Compound; Space group; Case; Method; Remark; Result; expt.
AgMnO2; C2/m; (100)-oriented surface, slab thickness = 10.7 Å; PBEsol; not the ground state; largest local spin magnetic moment μ_spin 3.330 μ_B; -
V2Pt9Au; P4/mmm; neutral Pt vacancy (site 3 of 4), 24-atom cell; PBEsol; doubtful; total magnetic moment per cell 0.830 μ_B; -
Zr2HF; P-4m2; -; PBEsol; -; atomic volume 14 Å3/atom; -
silicon(IV) oxide; P1; vanadium atom occupying a Si lattice site (site 2 of 4), substitution level 1/16; MS-B86bl; -; "total magnetic moment per cell 1 μ_B; largest local spin magnetic moment μ_spin 0.947 μ_B"; -
Hf6In2N; Fm-3m; neutral V_{Hf}, cell size N_atoms = 36; HSE12s; -; density of electronic states g(E) within roughly 0.4 eV on either side of the Fermi level 0.626 states/eV per atom; -
GeIrPr; Pnma; -; PBEsol+SOC; -; "density of electronic states g(E) within roughly 0.4 eV on either side of the Fermi level 2.063 states/eV per atom; largest local spin magnetic moment μ_spin 1.824 μ_B; highest atom-resolved orbital moment m_L in absolute value 1.319 μ_B"; -
NSnTi2; P6_3/mmc; -; PET-OMAD-S (machine-learned potential); -; atomic volume 14 Å3/atom; -
WPd5Cu4; P4/mmm; -; PBEsol; -; density of electronic states g(E) within roughly 0.2 eV on either side of the Fermi level 0.641 states/eV per atom; -
Bi3S4Sb3Te5; P1; nanosheet, 1-layer; sX-LDA; -; calculated minimum direct energy gap 1.234 eV; -
FePd6W; P4/mmm; neutral V_{W}, relative to the pure elements, supercell of 32 atoms; PBEsol; -; E_f 0.0 eV; -
paratellurite (tellurium(IV) oxide); -; -; r2SCAN; -; bulk modulus B_0 42 GPa; bulk modulus 44.4 GPa (paratellurite, powder, isothermal, diamond anvil cell XRD)
MnS6Te2; C2/m; nanosheet, 2-layer slab; HSE06; -; EA 5.7 eV; -
Ba2Bi2Ge; C2/m; (010)-oriented surface, slab thickness = 6.9 Å; HSE06; doubtful: it includes the strain energy of another functional's geometry; surface energy per unit area 0.5 J/m^2; -
AlGe7Hf4; C2; neutral V_{Hf} (next to 2 Al and 8 Ge), relative to the pure elements, supercell of 48 atoms; r²SCAN+SOC; doubtful: it includes the strain energy of another functional's geometry; E_f 2.7 eV; -
Al2WZn; I-4m2; (100)-oriented surface, slab thickness = 9.2 Å; SCAN+rVV10; -; vacuum work function 4.4 eV; -
CaZnHf2N4; Cmcm; In substituting for Zn, 1 in 4; optB88-vdW; doubtful: it includes the strain energy of another functional's geometry; substitution energy 2.8 eV; -
BaCa2P2; P-3m1; -; PBEsol; -; atomic volume 30 Å3/atom; -
Ge3NiPt5; Amm2; -; PBEsol; -; bulk modulus B_0 200 GPa; -
Nb4AsP3; Pmm2; -; HSE06; -; calculated energy gap between occupied and unoccupied states 0.000 eV; -
rutile tin(IV) oxide; P4_2/mnm; -; HSE06; -; "calculated widest band gap in the vicinity of the Fermi level 2.905 eV; calculated energy gap between occupied and unoccupied states 2.905 eV"; band gap 3.47 eV (298 K)
strontium trisulfide; P-42_1m; -; PBEsol; -; "c13 22.28 GPa; c33 82.02 GPa; c44 29.86 GPa; VRH Poisson's ratio 0.234; longitudinal acoustic velocity (polycrystalline average) 4.928 km/s; isotropic aggregate V_S 2.906 km/s"; -
LiMgN; F-43m; (110) surface, 8.8 Å film; MACE-MPA-0 (machine-learned potential); -; surface energy per unit area 1.2 J/m^2; -
AsGa6P2Sb3; P1; neutral V_{Ga} (site 6 of 6), cell size N_atoms = 24; r2SCAN; -; calculated energy gap between occupied and unoccupied states 0.000 eV; -
Al2GeNi5; C2/m; As_{Ge}, substitution level 1/4; r²SCAN+rVV10; -; density of electronic states g(E) within roughly 0.4 eV on either side of the Fermi level 0.545 states/eV per atom; -
Sn3Te; P4/mmm; I_{Te}, substitution level 1/8; PET-MAD-S 1.6 (machine-learned potential); -; substitution energy 0.1 eV; -
Co7IrNi2; C2/m; (100)-oriented surface, slab thickness = 6.2 Å; PBEsol; -; total magnetic moment per atom 1.4 μB/atom; -
CoPtNi3Al3; P4mm; (110) surface, 10.0 Å film; r2SCAN; -; calculated energy band gap 0.0 eV; -
Mg2MoPd9; P4/mmm; In_{Mg}, substitution level 1/8; r²SCAN+SOC; doubtful: it includes the strain energy of another functional's geometry; substitution energy -0.1 eV; -
Ba2Ga5InSr3; P-6m2; Y_{Sr} (14-fold site), substitution level 1/12; PBEsol; -; density of electronic states g(E) within roughly 0.4 eV on either side of the Fermi level 0.586 states/eV per atom; -
Cr5W; C2/m; -; vdW-DF-cx; -; density of electronic states g(E) within roughly 0.2 eV on either side of the Fermi level 0.707 states/eV per atom; -
F6Mg2Pb; P-31m; (10-11)-oriented surface, slab thickness = 10.3 Å; HSE06; -; E_vac − E_VBM 8.4 eV; -
Au4CuMg2Sn; R-3m; -; vdW-DF2; -; calculated energy band gap 0.0 eV; -